compound  case  theory  remark  ²⁹Si a_iso [MHz]  anisotropic ²⁹Si hyperfine constant b (A∥ = a + 2b) [MHz]
beta-Si3N4  Bi dopant on a Si site, charge 0, spin 1/2, about Cs symmetry, nucleus: Si with 4 N at 1.67 to 1.75 Å, 1.67 Å from the atom with the most spin, mean of 2 alike  HSE06 hybrid DFT  this charge is never the stable one; the isotropic part lacks core polarization  8.05  -1.03